Simulation summary

We ran r2SCAN meta-GGA on Ba4 Cu7 Ge3 P13 in No. 161 and found that its mass per unit volume is 5.18 g/cm^3, its energy above the convex hull of competing phases is 2 meV atom⁻¹, its cohesive energy of the solid is 3.93 eV atom⁻¹ and its total density of states (TDOS) at E$_{F}$ is 0.02 per eV per atom.
When the lithium barium lutetium selenide LiBaLuSe$_{3}$ in No. 63 is calculated with r2SCAN+rVV10, the mass per unit volume is 6.07 g/cm^3, the energy above the convex hull of competing phases is -19 meV atom⁻¹ and the cohesive energy of the solid is 4.85 eV atom⁻¹.
We ran GGA-PBE on the hafnium manganese boride HfMnB$_{4}$ in No. 65 and found that its mass per unit volume is 8.75 g/cm^3, its energy above the convex hull of competing phases is 8 meV atom⁻¹, its cohesive energy of the solid is 6.57 eV atom⁻¹ and its total density of states (TDOS) at E$_{F}$ is 0.29 per eV per atom.
We ran r2SCAN meta-GGA on the potassium tin bromide KSn$_{2}$Br$_{5}$ in No. 140 and found that its mass per unit volume is 4.31 g/cm^3, its energy above the convex hull of competing phases is -10 meV atom⁻¹ and its cohesive energy of the solid is 2.89 eV atom⁻¹.
When the thallium scandium sulfide TlScS$_{2}$ in No. 164 is calculated with r2SCAN+rVV10, the net spin moment is 0.00 μB/atom.
We ran GGA-PBE on C4 N4 Ni1 Zn1 in No. 119 and found that its formation enthalpy is 0.22 eV atom⁻¹.
When Be1 Ge1 O4 Pb1 in No. 82 is calculated with GGA-PBEsol (remark: without LO-TO splitting), the highest Γ-point phonon frequency is 807 cm-1.
When Cs6 O1 S2 in No. 87 is calculated with r2SCAN+rVV10, the mass per unit volume is 4.54 g/cm^3 and the cohesive energy of the solid is 2.76 eV atom⁻¹.